DFT results

formula	symmetry	system	functional	remark	result
rhombohedral LaAlO3	R-3c	Bi on La's site	r²SCAN with HSE06 band edges	a less sure level; a charge may not be stable	ZPL position for hole capture by a center of charge -1 5.04 eV; reorganization energy for hole capture by the q = -1 defect 1.07 eV; average phonon energy ⟨ħω⟩ for hole trapping at a defect of charge -1 59 meV; classical NMP hole-capture barrier (initial charge state -1) 3.71 eV; full width at half maximum of the emission band at 300 K for hole capture at charge -1 0.65 eV
bare zinc-blende ZnS(110)	-	etch step CH3Cl(g) → CH3 (on 1 S) + Cl (on 1 Zn) (CH3Cl breaking its C-Cl bond), simulation cell with a 1.22 nm² cross-section parallel to the surface	transition-state theory on RPBE//r²SCAN+rVV10	not checked against measurements	log10 of the rate of passing over the activation barrier in s⁻¹ per available site, gas reactant at 1 Torr, 25 °C -18.8; log10 of the rate of passing over the activation barrier in s⁻¹ per available site, gas reactant at 1 Torr, 250 °C -9.9; log10 of the rate of passing over the activation barrier in s⁻¹ per available site, gas reactant at 1 Torr, 600 °C -5.0
4H-SiC	P63mc	Ti on Si's site next to interstitial H, 4H polytype, charge 0, spin 1/2, on the quasi-cubic site of Si, about Cs symmetry, nucleus: Ti with 1 H at 1.78 Å and 5 C at 1.98 to 2.55 Å, part of the defect and with the most spin	DD-PBE0 on HSE06 geometries	not checked against measurements; this charge is never the stable one	⁴⁷Ti quadrupolar coupling constant 59.5 MHz
an adatom of Pt on free-standing monolayer PdSe2 (pentagonal)	-	-	r²SCAN+rVV10+SOC	such values missed their lab check	(-1/-2) double acceptor level above the valence band 2.35 eV; (-1/-2) double acceptor level below the conduction band -0.75 eV; (-1/-2) charge transition level relative to the vacuum level -3.26 eV
a-InGaO (In:Ga = 1:2)	-	Ga atom (neighbours O at 1.89, 1.92, 1.97 and 2.13 Å; H at 1.68 Å; nearest metal Ga at 3.02 Å; 1.68 Å from the defect) at an O vacancy with one H 3.6 Å away (charge -1; as H on metal; the missing O was bonded to 1 In and 2 Ga; the metals nearest to the vacant site are In at 1.5 Å, Ga at 1.7 Å, In at 2.5 Å, Ga at 3.0 Å and Ga at 3.3 Å)	HSE06 ΔSCF on r²SCAN geometries	not checked against measurements; a learned potential made the glass; metals trap two of the electrons, and in HSE06 such forms are almost never as stable as charge +1; without the cell's charged background, about 0.2 eV higher per unit of positive charge	Ga 2p core-level shift (CLS) from the mean Ga binding energy in the pristine film 0.07 eV
otherwise clean AlN(10-10)	-	reaction OH* + H* → O* + H2(g) (elimination from an adsorbed fragment; the group's H leaves with the other site's H, and its O atom bonds to that site) at two bonded surface atoms (Al-OH and N-H), 1.23 nm² cell	r²SCAN+rVV10	not checked against measurements; its electronic state is in doubt	activation energy 4.76 eV; reverse energy barrier starting from an intermediate 0.52 eV
reaction tmeda* → CH3N(CH3)CH2CH2* + N(CH3)2* on Al-terminated Ni2Al3(10-11)	-	tmeda: tetramethylethylenediamine	r²SCAN+rVV10//rev-vdW-DF2	the same calculation in rev-vdW-DF2 missed its lab check	E_a from the adsorbed reactant 1.07 eV; TS energy vs. gas-phase reactant -0.69 eV
ferroelectric orthorhombic HfO2	-	Ti_Hf, charge -2, spin 1, about C1 symmetry, nucleus: Hf with 7 O at 2.06 to 2.28 Å, 3.51 Å from the atom with the most spin	DFT-HSE06	hardly checked against measurements for such a metal; the electron may be partly the host's own; the isotropic part lacks core polarization	¹⁷⁷Hf Fermi contact hyperfine interaction 2.80 MHz; axial part (A∥ − A_iso)/2 of the ¹⁷⁷Hf hyperfine tensor 0.13 MHz
the reaction Ir(hfac)(CO)2* → Ir(hfac)(CO)* + CO* on Ir(111) precovered with 7.4 Si per nm²	-	1.61 nm² cell, hfac: hexafluoroacetylacetonate	harmonic transition-state theory on rev-vdW-DF2	this method missed its lab check on clean surfaces' barriers; the surface itself rearranges; the barrier may be too high, as the path starts above the reactants' lowest state; may be too fast, as any rise to the separated fragments isn't counted	log10 of the rate constant of the forward reaction in s⁻¹ at 200 °C -4.5; log10 of the rate constant of the forward reaction in s⁻¹ at 300 °C -1.2; log10 of the rate constant of the forward reaction in s⁻¹ at 400 °C 1.2
monoclinic ZrO2	-	(Ge_Zr–Ge_Zr) defect complex, charge -1, spin 1/2, about C1 symmetry, nucleus: Zr with 7 O at 2.05 to 2.27 Å, 3.64 Å from the atom with the most spin	r²SCAN on HSE06 geometries	this charge is never the stable one; the isotropic part is numerically unsure by about 3 MHz; the isotropic part lacks core polarization; in a test radical the isotropic part was over 25% off the all-electron value	isotropic component of the ⁹¹Zr hyperfine tensor -5.42 MHz
conversion of Al(CH3CH(CH2)CH3)3* and RuF5* into Al(CH3CH(CH2)CH3)3F* and RuF4* on aluminum/ruthenium-terminated RuAl(110)	-	-	r²SCAN+rVV10//rev-vdW-DF2	the same calculation in rev-vdW-DF2 missed its lab check; close to its periodic image, so may depend on the cell's size; the slab's lower magnetic state isn't used; further bonds break past the saddle	E_a relative to separately adsorbed reactants 0.36 eV
otherwise clean Si(001)-(2×1) with rebonded SB step edges	-	reaction GeH3* → GeH2* + H* (decomposition of an adsorbed fragment; the group's H moves to a surface Si atom that is two bonds from its site, and its Ge atom bonds to a surface Si atom that is bonded to its site) at two neighbouring rebonded atoms at a step's foot (Si-GeH3 and Si-H), cell cross-section 4.73 nm² parallel to the surface	rev-vdW-DF2//r²SCAN+rVV10	r2SCAN+rVV10 missed its lab check on barriers; a bare dimer is flat rather than buckled in some state; a spin crossing wasn't calculated; its electronic state is in doubt; the steps were kept buckled, though a level form with spins is lower in some methods	activation energy 0.53 eV; reverse reaction barrier 1.17 eV
pristine Ru(10-10)	-	ordered monolayer of the carboxylic acid C13H26O2 (R-COOH → RCOO* + ½ H2, R = dodecyl), packing density 3.49 molecules/nm², 2 per supercell	rev-vdW-DF2	this kind of calculation missed its lab check	monolayer thickness (top atom of the uncoated surface to top atom of the molecules, excluding H) 12.1 Å
melt-quenched amorphous InGaZnO4 (quench rate 270 K/ps)	-	O atom (bonded to 2 In and 2 Ga; 2.66 Å from the defect) at an O vacancy with one H 4.6 Å away (charge +1; as H on metal; the missing O was bonded to 1 In and 3 Zn; the metals nearest to the vacant site are Zn at 1.9 Å, Zn at 2.3 Å, In at 2.6 Å, Zn at 2.9 Å and Ga at 3.2 Å)	LAK on r²SCAN geometries	such values missed their lab check; a learned potential made the glass; includes a lasting rearrangement of the glass	¹⁷O QCC (C_Q) 3.58 MHz
aqueous reaction in which H2SO5 oxidizes the silicon–silicon bond of SiH(OH)-Si on an edge of the hydrogen-capped ten-silicon cage representing the silicon (100) face	-	extra explicit H2O: 3, etchant: 1 M and preassociated, oxidation: multistep	ωB97M-V/SMD//B3LYP-D4	this method missed its lab check	electronic energy of the pre-reaction complex with respect to the separated reactants -40.3 kJ mol⁻¹; electronic energy of the first saddle point (Si–O bond making with 2 H transfers) relative to the separated-reactant asymptote 42.9 kJ mol⁻¹; adduct-intermediate electronic energy measured from the reactants at infinite separation 35.1 kJ mol⁻¹; electronic energy of the second transition state relative to the separated reactants, Si-O forms, Si-Si breaks, O-O breaks and H transfer 44.3 kJ mol⁻¹; electronic energy of the product complex relative to the isolated reactants -552.4 kJ mol⁻¹
the reaction SiH4* → SiH3* + H* on Si-terminated IrSi(011) (axes b < a < c) precovered with 4.4 PF3 per nm²	-	1.57 nm² cell	harmonic transition-state theory on optB88-vdW//rev-vdW-DF2	the same calculation in rev-vdW-DF2 missed its lab check on clean surfaces' barriers; the saddle is mainly another motion than the bond's breaking	log10 of the rate constant of the forward reaction in s⁻¹ at 200 °C 9.2; log10 of the rate constant of the forward reaction in s⁻¹ at 300 °C 9.6; log10 of the rate constant of the forward reaction in s⁻¹ at 400 °C 9.8; log10 of the probability of reaction per impinging gas molecule at 300 °C, provided the layer does not block it -1.8
borophosphosilicate glass with three B and two P to 14 Si (modelled as Si28B6P4O75)	-	reaction Si-O + HBr → Si-Br + H-O of one molecule with one Si-O bond, at one 1.62 Å bond picked for a low transition state, with the attacked Si bonded to 4 O, and the leaving O to 2 Si at an angle of 137° to the bond	rev-vdW-DF2 on r²SCAN+rVV10 geometries	barely checked against measurements; the glass is a bond-switching model; probably about 0.2 eV too low, to judge by coupled cluster on molecules	transition-state energy relative to the gas-phase molecule and pristine glass 0.83 eV; activation energy relative to the molecule's lowest-energy state next to the bond 1.22 eV
a shorted capacitor of polar (Pca21) HfO2 (001) between Mo(110) electrodes	-	8 cation planes thick, bcc Mo strained to fit the film, abrupt single-domain model, polarization counted from cubic fluorite, with 1/2 N added for each outermost cation at its top interface, polarized away from the top interface	RPBE on r²SCAN+rVV10 geometries	not checked against measurements	change in conduction band offset at the top electrode relative to the stoichiometric interface 0.00 eV
a-InZnO (In:Zn = 2:1)	-	In atom (bonded to 6 O; 3.79 Å from the defect) at an O vacancy holding one H (charge -1; as H on metal; the missing O was bonded to 3 In; nearest metals In at 1.8 Å, In at 2.1 Å, In at 2.7 Å, In at 3.5 Å and In at 3.6 Å)	HSE06 on r²SCAN geometries	such values missed their lab check, which had only other elements; a learned potential made the glass; it may ionize in a larger cell; metals trap two of the electrons, and in HSE06 such forms are almost never as stable as charge +1	¹¹⁵In nuclear quadrupole coupling constant (C_Q) -133 MHz
a-InZnO (In:Zn = 5:1)	-	O atom (neighbours In at 2.06 Å (which has 5 O), Zn at 2.07 Å (4 O), In at 2.22 Å (6 O), In at 2.26 Å (5 O); 2.63 Å from the defect) at interstitial H (charge -1; as H on metal; nearest metals In at 1.8 Å, In at 2.3 Å, In at 2.5 Å, In at 3.1 Å and In at 3.1 Å)	HSE06 on r²SCAN geometries	such values missed their lab check; a learned potential made the glass; usually not the lowest form at this charge; includes a lasting rearrangement of the glass	¹⁷O QCC (C_Q) -1.76 MHz; EFG asymmetry parameter η 0.69
bond scission step AlCl3* → AlCl2* + Cl* on the Al/Sc-terminated (111) facet of Al3Sc at an initial coverage of 5.2 I* per nm²	-	1.16 nm² of surface per periodic cell	harmonic transition-state theory on rev-vdW-DF2	this method missed its lab check on clean surfaces' barriers; the saddle has no imaginary mode on a rigid slab; the layer rearranges into a higher form than its reference, and a lower one may exist; may be too fast, as any rise to the separated fragments isn't counted	log10 of the rate constant of the forward reaction in s⁻¹ at 200 °C 8.9; log10 of the rate constant of the forward reaction in s⁻¹ at 300 °C 9.5; log10 of the rate constant of the forward reaction in s⁻¹ at 400 °C 10.0
β-Si3N4(0001) with 6.0 NH2 and 6.0 NH per nm²	-	etch step (*N)2(*NH)SiCl + HF(g) + H2O(g) → (*N)2(*NH)SiF + HCl(g) + H2O(g) (HF replacing Cl, with H2O as the proton's relay), 1.50 nm² cell	transition-state theory on RPBE//r²SCAN+rVV10	r2SCAN+rVV10 missed its lab check on barriers; a higher saddle may lie on the way	log10(k/s⁻¹) for barrier crossing from the adsorbed state at 25 °C -11.4; log10(k/s⁻¹) for barrier crossing from the adsorbed state at 250 °C -0.5; log10(k/s⁻¹) for barrier crossing from the adsorbed state at 600 °C 5.3
zinc substituting for hafnium near the interface of amorphous HfO2 on amorphous InGaZn4O7	-	a-HfO2 side, 1.0 Å from interface 2, site with 7 O nearest neighbors	DFT-HSE06	one site in one model; a metastable level; includes a wider rearrangement of the stack; involves a charge at which the stack's own anions bond to each other; this method missed its lab check; includes rebonding	vertical charge transition level above the VBM of amorphous InGaZn4O7 (charge +1 → 0) 2.96 eV; lattice relaxation energy following the vertical +1 → 0 transition 1.60 eV; configuration coordinate displacement ΔQ for the +1/0 transition 10.9 amu^½ Å
a free-standing (101) film of 6 cation layers cut from tetragonal (P42/nmc) ZrO2	-	indexed on a 3.6 × 3.6 × 5.2 Å cell, with 2 H2O taken up on each face, doped with 1 Ge for Zr per 45 Å² cell, dopants in the middle layers	r²SCAN+rVV10	not checked against measurements	Ge dissolution energy from rutile-phase GeO2, with monoclinic ZrO2 as by-product 0.411 eV per Ge
aqueous conversion of [Te(HO2)(OH)3] (seesaw, singlet, ligand bound by 1 O, protonated at O) to [TeO(HO2)(OH)] (trigonal pyramidal, singlet, ligand bound by 1 O, protonated at O)	-	balanced by liquid water; ligand, in any protonation state: peroxide	LC-ωPBE-D3(BJ)/SMD//B3LYP-D4 with no outer waters	not checked against measurements	standard free energy change ΔG° at 25 °C 4.8 kJ mol⁻¹
Cl_Se + V_Se (same atomic plane) in a free-standing 2H-MoSe2 ML	-	-	rev-vdW-DF2	a lower bound, as the guest's own compounds aren't counted; not checked against measurements	ΔE_f, neutral charge state, Mo-rich, Cl supplied by Cl2 gas 1.07 eV; ΔE_f, neutral charge state, Se-rich, Cl supplied by Cl2 gas 2.92 eV
GaAs	-	(O_As–Sn_Ga) defect complex, charge +1, spin 1/2, about C3v symmetry, nucleus: As with 3 Ga at 2.46 to 2.47 Å and 1 Sn at 2.61 Å, 2.61 Å from the atom with the most spin, mean of 3 alike	PBEsol on HSE06 geometries	this charge is never the stable one	C_Q(⁷⁵As) 58.7 MHz; Voronoi atomic spin population ρ 0.075 electrons
AlN (P63mc) with S on 2.78% of the N sites (1.3×10²¹ cm⁻³)	-	periodic array of neutral dopants, at the undoped r2SCAN lattice, site symmetry m, no spin-orbit coupling	HSE06 on r²SCAN geometries	not checked against measurements	electron–dopant scattering potential (rms matrix element × cell volume) for states 0.63 Å⁻¹ apart and 0.80 eV from the band edge 34 eV Å³
amorphous GaSnZnO with metal composition Ga:Sn:Zn = 1:2:4 in atomic ratio	-	-	DFT-r2SCAN	a learned potential made the glass; not checked against measurements	fraction of 2-fold coordinated O atoms 1 %; fraction of 3-fold coordinated O atoms 52 %; fraction of 4-fold coordinated O atoms 47 %; fraction of 5-fold coordinated O atoms 0 %
CF2CCHCCF adsorbed on Al/Cu-terminated θ-CuAl2(101)	-	-	rev-vdW-DF2	-	minimum bond length from adsorbed-species carbon to surface aluminum 1.97 Å; minimum bond length from adsorbed-species carbon to surface copper 2.12 Å; maximum F–C bond distance in the adsorbate 1.41 Å; max. C-C bond length (adsorbate) 1.48 Å; C–H bond distance in the adsorbate 1.10 Å
antiparallel CaI2 homobilayer with an interlayer registry midway between AbC AcB and AbC BaC	-	registry given bottom first, anions in caps	optB86b-vdW	not checked against measurements; sensitive to the choice of valence shells	relative stacking energy (AbC AcB set to zero) 17.17 meV per unit cell; vdW gap d_vdW (atomic plane to atomic plane) 3.566 Å
amorphous SiO2 with a monoclinic HfO2(001) overlayer	-	O atom (bonded to 2 Hf at 1.90 to 1.92 Å with an angle of 141°; 2.7 Å from the defect's centre; 0.7 Å into the monoclinic HfO2 from the interface) at an O vacancy (charge 0; 3.4 Å into the monoclinic HfO2 from the interface) in a stack	r²SCAN ΔSCF on HSE06 geometries	atoms' shifts narrowly missed their lab check; one small model of the interface	XPS binding-energy shift of O 1s from the same atom's defect-free value -0.04 eV